IrTeI [F-43m], temperature: 800 by PET-MAD => mean linear thermal expansion from 300 K to 800 K in dynamics under a universal potential 9.2 10⁻⁶/K, largest less least expansion among the cell's axes, from 300 K to 800 K, in dynamics under a universal potential 0.0 10⁻⁶/K
CaN2Ti [P2/c, No. 13], temperature: 800 by PET-MAD => mean linear thermal expansion from 300 K to 800 K in dynamics under a universal potential 13.1 10⁻⁶/K, largest less least expansion among the cell's axes, from 300 K to 800 K, in dynamics under a universal potential 2.7 10⁻⁶/K